Ni2SeS [No. 187], (11-20) slab, 5.4 Å film | RPBE | WF 4.7 eV